Computed values

crystal  space group  method  remark  E_form [eV/atom]
ordered Cd₀.₂₅Hg₀.₇₅S₀.₈₇₅Se₀.₁₂₅  Cm, no. 8  DFT (PBEsol)  -  -0.28
BaSnTi2O6  Pmm2  AM05  doubtful: it includes the strain energy of another functional's geometry  -2.68
AlCuPt  Imma, no. 74  DFT (PBEsol)  -  -0.37
AlCScV  P6̄m2, no. 187  DFT (PBEsol)  -  -0.50